With SG4, we obtain for tetragonal Al<sub>2</sub>InGa (P4/mmm) (remark: without LO-TO splitting) a maximum zone-center phonon frequency (no LO-TO splitting) of 230 cm-1.

With HISS, we obtain for orthorhombic InGa<sub>2</sub>As<sub>3</sub> (Pmm2) a theoretical minimum vertical band gap of 1.171 eV.

With DFT-LDA, we obtain for LaScCu2 (Fm-3m) (remark: doubtful) an average Fermi velocity of 2.632 10⁵ m/s.

With r2SCAN meta-GGA, we obtain for orthorhombic BaCaCdS<sub>3</sub> (Cmcm) a min. optical phonon freq. at Γ (imag. as negative) of 38.45 cm-1, a mean clamped-ion dielectric constant of 4.892 and an isotropically averaged refractive index n(λ → ∞) of 2.212.

With r2SCAN meta-GGA, we obtain for AlB2-type HfB<sub>2</sub> (under uniaxial strain of +2% in the [1-100] direction) (remark: without LO-TO splitting) a maximum zone-center phonon frequency (no LO-TO splitting) of 805 cm-1.

Calculations on tetragonal Y<sub>2</sub>Sb (P4/nmm) with HISS yield a volume of 28.1 A^3/atom.

Calculations on orthorhombic WZr<sub>2</sub>TiN<sub>2</sub> (Amm2) with r2SCAN meta-GGA yield a density of states N(E) averaged over approximately E<sub>F</sub> ± 0.2 eV of 0.538 states/eV per atom, a Drude ħω_p (rms average over x, y and z) of 3.394 eV and a directionally averaged resistivity–mean free path product of 14.94 10⁻¹⁶ Ω m².

With r2SCAN meta-GGA, we obtain for hexagonal ZnO (P6<sub>3</sub>mc) a theoretical minimum vertical band gap of 1.161 eV. When ZnO (wurtzite, P63mc) is measured, the band gap is 3.2 eV.

With HSE06 hybrid DFT, we obtain for tetragonal AgInSiTe<sub>4</sub> (I-4) a theoretical energy gap of 1.87 eV.

Calculations on rhombohedral SrAlGaB<sub>2</sub>O<sub>7</sub> (R3) ((0001)-plane biaxial strain: +3%) with DFT-LDA yield a theoretical minimum vertical band gap of 4.098 eV.

Calculations on tetragonal BSi<sub>2</sub>As (I-42d) ((001)-plane biaxial strain: +0.75%) with B3PW91 yield a theoretical energy gap of 1.09 eV.

Calculations on monoclinic LiSe<sub>8</sub> (C2/m) with r²SCAN+D3(BJ) yield a volume of 25.3 A^3/atom.

Calculations on D03 Mg<sub>3</sub>Y (Fm-3m) with r2SCAN meta-GGA yield a volume of 24.3 A^3/atom.

Calculations on Ba3SrAsSe2I (Pm) with r2SCAN meta-GGA yield a ΔE<sub>f</sub> of -2.03 eV per atom.

With PET-OMAD-S (machine-learned potential), we obtain for Sr2NBr (R-3m) an isotropic shear modulus μ (Hill approximation) of 29.02 GPa, a modulus of elasticity (Hill average) of 72.46 GPa, a Poisson's ratio (Voigt–Reuss–Hill average) of 0.248, a polycrystalline longitudinal elastic wave velocity v<sub>l</sub> of 4.292 km s⁻¹, an isotropic aggregate V<sub>S</sub> of 2.483 km s⁻¹ and a Debye characteristic temperature from elastic data of 285.5 K.

Calculations on tetragonal MgZnTe<sub>2</sub> (P-4m2) with PET-OMat-S+D3(BJ) (machine-learned potential) yield a ΔE<sub>mix</sub> vs. F-43m ZnTe and F-43m MgTe of 16.67 meV per atom.

Calculations on trigonal CdPbTeO<sub>6</sub> (P312) with r2SCAN meta-GGA yield a volume of 13.5 A^3/atom.

With PET-MAD-S 1.6 (machine-learned potential), we obtain for Ca2OPo (P4/nmm) a C<sub>44</sub> of 18.68 GPa and a Poisson's ratio (Voigt–Reuss–Hill average) of 0.296.

With r2SCAN meta-GGA, we obtain for monoclinic TaTiGe<sub>2</sub>Si<sub>2</sub> (C2) a ΔE<sub>f</sub> of -0.37 eV per atom.

Calculations on spinel CdIn<sub>2</sub>O<sub>4</sub> (Fd-3m) ((111)-plane biaxial strain: +2.4%) with SOGGA11 yield an E(ε) − E(0) of 9.629 meV per atom and a mean in-plane stress (negative in compression) of 4.659 GPa.

With PET-OMAD-S (machine-learned potential), we obtain for cubic Mg<sub>6</sub>Al<sub>2</sub>N (Fm-3m) a bulk modulus K of 53 GPa.

With HSE06+D3, we obtain for rhombohedral Ag<sub>2</sub>SnBr<sub>6</sub> (R-3) (external pressure of 4 GPa) a density of 5.977 g/cm^3, an average nearest-neighbor distance ⟨d<sub>NN</sub>⟩ of 2.615 Å and a ⟨d⟩ from the Ag site to its 3 NNs of 2.695 Å.

With DFT (PBEsol), we obtain for Mg2CdTi3Ru3Ir3 (Imm2) a polycrystalline longitudinal elastic wave velocity v<sub>l</sub> of 5.331 km s⁻¹, an isotropic aggregate V<sub>S</sub> of 2.755 km s⁻¹ and a Debye characteristic temperature from elastic data of 375.8 K.

Calculations on rhombohedral RbInS<sub>2</sub> (R-3m) with r2SCAN meta-GGA yield a ΔE<sub>f</sub> of -1.10 eV per atom.